Simulation summary

formula  case  functional  result
polar orthorhombic (Pca21) ZrO2 with Sc on 6.25% of the cation sites and compensating vacancies on 1.56% of the O sites  (001) film at -1% biaxial strain, one quasi-random Zr30Sc2O63 cell  r2SCAN+rVV10  mean net Bader charge of Sc 2.11 e; mean net Bader charge of Zr 2.69 e; mean net Bader charge of O -1.35 e
scandium-doped Hf0.5Zr0.5O2 in the polar Pca2_1 phase, Sc on 6.25% of cation sites with compensating V_O on 1.56% of O sites  film constrained in plane to the (001) net of the polar phase, biaxially strained by +2%, own lowest-energy orientation, alloy modeled by one Hf15Zr15Sc2O63 SQS  r2SCAN+rVV10  mean net Bader charge of Sc 2.12 e; mean net Bader charge of Hf 2.73 e; mean net Bader charge of Zr 2.69 e; mean net Bader charge of O -1.36 e
polar orthorhombic (Pca21) HfO2 with Sc on 12.5% of the cation sites and compensating vacancies on 3.12% of the O sites  stress-free, one quasi-random Hf28Sc4O62 cell  r2SCAN+rVV10  mean net Bader charge of Sc 2.12 e; mean net Bader charge of Hf 2.72 e; mean net Bader charge of O -1.37 e
O-deficient, Sc-doped monoclinic HfO2 (P21/c), 6.25% of cation sites holding Sc and 1.56% of O sites empty for charge neutrality  film constrained in plane to the (001) net of the polar phase, biaxially strained by +2%, own lowest-energy orientation, alloy modeled by one Hf30Sc2O63 SQS  r2SCAN+rVV10  mean net Bader charge of Sc 2.11 e; mean net Bader charge of Hf 2.72 e; mean net Bader charge of O -1.36 e